{"formula": "Cs₃KAg₂Sb₂", "sg": "Pm", "case": "K_Cs⁰ (site 3 of 3), simulation box of 32 atoms", "xc": "r2SCAN", "calculated largest spacing between adjacent energy levels near the Fermi level [eV]": 1.350, "calculated energy gap between occupied and unoccupied states [eV]": 1.350}
{"formula": "TaRuCu₂Pt₂", "sg": "Imm2", "xc": "PBEsol", "remark": "doubtful: the cell and its end members may not have kept one structure", "ΔE_mix vs. F4̄3m TaRuCu₄ and F4̄3m TaRuPt₄ [meV/atom]": -95.43}
{"formula": "Ca₅VO₆", "sg": "C2/m", "case": "v_Ca⁰ (site 1 of 3), simulation box of 36 atoms", "xc": "r2SCAN", "remark": "not the ground state", "total magnetization of the cell [μB]": 7, "maximum local spin moment [μB]": 2.018}
{"formula": "Ru₄FeIr₄ (100)", "sg": "I4/mmm", "case": "8.0 Å thick", "xc": "r2SCAN", "magnetic moment [Bohr magnetons per atom]": 0.4}
{"formula": "VSn₃S₃Se₅", "sg": "Pm", "case": "freestanding sheet, N = 2 layers", "xc": "HSE06+D3(BJ)", "remark": "doubtful: the cells may be in different spin or electronic states, so their differences needn't come from the stated change", "calculated energy band gap [eV]": 0.4}
{"formula": "Y2Ir4GaGe3", "sg": "P-4m2", "case": "neutral Ga-on-Ir antisite (site 2 of 3), 30-atom cell", "xc": "PBEsol", "DOS within ~0.4 eV of EF [states/eV per atom]": 0.536}
{"formula": "LaMnAl₃", "sg": "Pm3̄m", "case": "Nᵢ⁰, simulation box of 40 atoms", "xc": "AM05", "DOS within ~0.4 eV of EF [states/eV per atom]": 0.363}
{"formula": "Hf₃Zr₃TiN₇", "sg": "I4mm", "xc": "optB86b-vdW", "remark": "doubtful: it includes the strain energy of another functional's geometry", "formation energy [eV atom⁻¹]": -2.0}
{"formula": "NiVO₄ (110)", "sg": "C2/c", "case": "13.6 Å thick", "xc": "r2SCAN", "remark": "doubtful: the run may have ended in a false, metastable or unconverged electronic or spin state", "electron work function [eV]": 7.9}
{"formula": "Zr₃GaN (110)", "sg": "Cmcm", "case": "12.9 Å thick", "xc": "LDA", "remark": "doubtful: it includes the strain energy of another functional's geometry", "surface energy per unit area [J m-2]": 2.4}
{"formula": "RbLiZnO₂ (100)", "sg": "C2/m", "case": "14.3 Å thick", "xc": "HSE03", "calculated lowest direct bandgap [eV]": 2.593}
{"formula": "Ga₈NAs₇", "sg": "R3", "xc": "PET-OMat-S (machine-learned potential)", "volume per atom [A^3/atom]": 20}
{"formula": "AgInSn (110)", "sg": "F4̄3m", "case": "11.7 Å thick", "xc": "HSE06", "DOS within ~0.2 eV of EF [states/eV per atom]": 0.392}
{"formula": "Ca₂Au₃Bi", "sg": "P6/mmm", "case": "Ti_Ca (next to 12 Au and 2 Ca), site fraction 1/12", "xc": "r2SCAN", "remark": "doubtful", "DOS within ~0.4 eV of EF [states/eV per atom]": 0.327, "total magnetization of the cell [μB]": 1.198}
{"formula": "CaRhSb2", "sg": "R3m", "case": "Cd substituting for Sb (site 2 of 2), 1 in 16", "xc": "PBEsol", "substitution energy [eV]": 1.0}
{"formula": "Zn₄SnSi₃P₈", "sg": "C2", "xc": "HSE06", "formation energy [eV atom⁻¹]": -0.3}